Within ωB97X-D3(BJ), the gas-phase reaction Cu(iPr-amd) + NH2 → Cu(CH3CH(CH3)NC(CH3)NC(CH3)CH3) + NH3 (iPr-amd: N,N'-diisopropylacetamidinate) is found to have a Hirshfeld partial charge on the Cu atom of the first product of 0.34 e, a r_N–H (new bond in product 2) of 1.01 Å, a Mayer bond order of the second product's new nitrogen–hydrogen bond of 1.00 and a net charge on N in the second product from Hirshfeld population analysis of -0.33 e.